Calculated properties

| Compound | Space group | Case | Functional | Remark | Result |
|---|---|---|---|---|---|
| GaAlZn3CdAu2S8 | No. 1 | - | MACE-MPA-0 (machine-learned potential) | - | formation energy -0.63 eV/atom |
| Hf3N4 (hafnium(IV) nitride) | No. 12 | -2.25% biaxial strain in the (001) plane, other dimensions held | PBEsol | - | energy relative to the unstrained cell 20.98 meV/atom; mean in-plane stress, positive in tension -12.13 GPa |
| Pd5AgSi | P4/mmm | - | r2SCAN+SOC | - | density of states within about 0.2 eV of the Fermi level 0.369 states/eV per atom |
| K3FrF4 | No. 65 | - | PET-MAD-S 1.6 (machine-learned potential) | without LO-TO splitting | highest zone-center phonon 270 cm-1 |
| TaLi7O6 | No. 146 | -0.75% biaxial strain in the (11-20) plane | r2SCAN | - | lattice constant c 14.46 Å; density 4.261 g/cm³; mean distance to the nearest neighbour 1.908 Å; shortest distance from O to its first shell of neighbours 1.845 Å; longest distance from O to its first shell of neighbours 2.079 Å; strain normal to the (11-20) plane 0.597 % |
| double perovskite HoBa2SbO6 | - | -4.5% biaxial strain in the (001) plane | PBE0-1/3 | not the ground state | calculated band gap 7.27 eV |
| AlBN2 | No. 26 | -1.2% biaxial strain in the (100) plane | PET-OMat-S (machine-learned potential) | - | mean lattice thermal conductivity at 300 K 48.33 W/(m K); mean lattice thermal conductivity at 300 K with a single isotope of each element 49.03 W/(m K) |
| Mg2SeTe | I-42d | -1.2% biaxial strain in the (001) plane | HSE06 | - | calculated smallest direct gap 3.282 eV |
| V2NbMo | P4/mmm | - | MACE-MPA-0 (machine-learned potential) | - | volume 15.2 Å³/atom |
| Sn2Pb3SeTe4 | No. 166 | +1.6% biaxial strain in the (11-20) plane | r2SCAN | - | lowest optical phonon at the zone centre (negative if imaginary) -44.99 cm⁻¹ |
| Al5Pt | No. 164 | - | WC | - | density of states within about 0.2 eV of the Fermi level 0.392 states/eV per atom |
| LiIn4I5 | No. 166 | - | HSE06 | - | calculated band gap 1.62 eV |